Computed values

WC run on ordered Sn0.25Si0.75C [P-43m] (remark: doubtful: it includes the strain energy of another functional's geometry) finished: energy of mixing from SiC and SnC in the F-43m structure = 90.06 meV/atom
WC run on ordered Sn0.75Si0.25C [P-43m] (remark: doubtful: it includes the strain energy of another functional's geometry) finished: energy of mixing from SiC and SnC in the F-43m structure = 62.03 meV/atom